Calculations on Sr2Y2CP2 (P-6m2) (+3% uniaxial strain along [1-100], other dimensions held) with r2SCAN yield a density of states within about 0.2 eV of the Fermi energy of 0.105 states/eV per atom.
With MS2, we obtain for 3R-NbS2 (R3m) (+2.25% shear strain between [0001] and [11-20]) a density of states within about 0.2 eV of the Fermi energy of 0.851 states/eV per atom and a Fermi velocity averaged over the Fermi surface of 2.438 10⁵ m/s.